First-principles data

Crystal	Space group	Case	Functional	Remark	Result
(11-20) Ti<sub>2</sub>NP surface	#166	6.4 Å film	PBE	-	mean nearest-neighbour (NN) spacing 2.150 Å; film thickness measured between the outermost atomic centers 5.458 Å; shortest interatomic distance 2.040 Å
MgZnO<sub>2</sub>	#12	neutral oxygen vacancy defect (next to 4 Mg and 2 Zn), 24-atom cell, from the pure elements	r2SCAN+D4	doubtful: it includes the strain energy of another functional's geometry	E<sub>form</sub> 6.2 eV
(100) RhCuAl<sub>4</sub> surface	#97	12.0 Å film	PBE	-	near-Fermi-level density of states (DOS, window half-width ≈ 0.2 eV) 0.448 states/eV per atom
Co<sub>3</sub>Cu	#221	-	PBE	-	net magnetic moment μ 1.3 Bohr magnetons per atom